Calculated properties

formula	symmetry	system	method	shortest Ge–Ge distance [Å]
ordered TiPt₃Si₃.₅Ge₀.₅	P1, #1	two dopants in close proximity	r²SCAN	2.837